crystal, symmetry, system, theory, remark, formation energy E_f [eV]
MnCo2Ga4, P4/mmm, "neutral vacancy on the manganese sublattice (VMn), 28-atom cell, from the pure elements", SevenNet-l3i5 (machine-learned potential), -, 0.01
zinc polonide, F-43m, "neutral vacancy on the polonium sublattice (VPo), 32-atom cell, Zn-rich", hybrid DFT (HSE06), doubtful: it includes the strain energy of another functional's geometry, 2.60
In5Ga2As7, P1, "neutral Ga vacancy (site 2 of 2), 28-atom cell, from the pure elements", MACE-MPA-0 (machine-learned potential), -, 2.14
CaScSb, P4/nmm, "neutral vacancy on the scandium sublattice (VSc), 24-atom cell, from the pure elements", PET-OMat-S (machine-learned potential), -, 0.96
Pd5AuIn2, I4/mmm, "neutral vacancy on the gold sublattice (VAu), 32-atom cell, from the pure elements", hybrid DFT (HSE06), doubtful: it includes the strain energy of another functional's geometry, 1.33
YZn6Ga2, P4/mmm, "neutral Ga-on-Y antisite, 36-atom cell, from the pure elements", DFT (r2SCAN), -, 3.56
FeTeSe, P2/m, "neutral vacancy on the selenium sublattice (VSe), 24-atom cell, from the pure elements", r²SCAN+rVV10, doubtful: it includes the strain energy of another functional's geometry, 2.45
Cs4KCuO2Se, P4/mmm, "neutral Cs-on-K antisite, 36-atom cell, from the pure elements", SOGGA11, doubtful: it includes the strain energy of another functional's geometry, 0.82
SnSiGe2, Pm, "neutral Ge-on-Si antisite (next to 4 Ge), 32-atom cell, from the pure elements", DFT-PBEsol, -, -0.08
shandite Co3Sn2S2, -, "neutral vacancy on the sulfur sublattice (VS), 28-atom cell, from the pure elements", DFT-PBEsol, -, 2.64
Na4MgSi2Se6, C2, "neutral vacancy on the sodium sublattice (VNa) (site 3 of 4), 26-atom cell, from the pure elements", DFT (LDA), doubtful: it includes the strain energy of another functional's geometry, 3.08
BaCaZn2Ga2, P-3m1, "neutral vacancy on the zinc sublattice (VZn), 24-atom cell, from the pure elements", LDA+SOC, doubtful, 1.24
In5Al2N2P5, Imm2, "neutral phosphorus-on-nitrogen antisite (PN) (next to 2 Al and 2 In), 28-atom cell, from the pure elements", hybrid DFT (HSE06), doubtful: it includes the strain energy of another functional's geometry, -0.95
La5Sn2O12, C2/m, "neutral O vacancy (site 1 of 4), 38-atom cell, from the pure elements", DFT (LDA), doubtful: it includes the strain energy of another functional's geometry, 0.86
Zr8N7, C2/m, "neutral interstitial nitrogen (N_i), 30-atom cell, Zr-rich", hybrid DFT (HSE06), doubtful: it includes the strain energy of another functional's geometry, 0.74
Y4N2STe2, C2/m, "neutral interstitial hydrogen (H_i), 27-atom cell, from the pure elements", hybrid DFT (HSE06), doubtful: it includes the strain energy of another functional's geometry, 0.36